First-principles data

Pt3Pd12Ir [P4/mmm] was studied in r2SCAN, where its states at Fermi level with spin-orbit coupling equals 1.61 per eV per atom.
PtLaCa2 [Cmcm] was studied in r2SCAN, where its states at Fermi level with spin-orbit coupling equals 0.95 per eV per atom and its cohesive energy with spin-orbit coupling equals 3.91 eV/atom.
Within r2SCAN, AuLiPo [F-43m] is found to have a states at Fermi level with spin-orbit coupling of 0.12 per eV per atom.
Within r2SCAN+rVV10, La2CuTe4 [P21/m] is found to have a states at Fermi level with spin-orbit coupling of 0.12 per eV per atom.
Zn3PtNi2Hf3 [P-62m] was studied in r2SCAN, where its states at Fermi level with spin-orbit coupling equals 0.55 per eV per atom and its cohesive energy with spin-orbit coupling equals 4.65 eV/atom.
Within r2SCAN+rVV10, IrSrSb [C2/m] is found to have a states at Fermi level with spin-orbit coupling of 0.34 per eV per atom.
Within r2SCAN, Y3Sc3IrTe2 [P-62m] is found to have a states at Fermi level with spin-orbit coupling of 0.81 per eV per atom.
Within r2SCAN, MgSc6Te2 [P-62m] is found to have a states at Fermi level with spin-orbit coupling of 0.82 per eV per atom.